First-principles data

crystal; system; method; remark; segregation energy from a substitutional site in bulk Cu (negative if bound) (most stable site) [eV]
fcc Cu Σ9 (221)[11̄0] symmetrical tilt grain boundary with Al impurity; area per solute atom of 0.77 nm²; PBEsol; the same calculation in r2SCAN missed its lab check; -0.05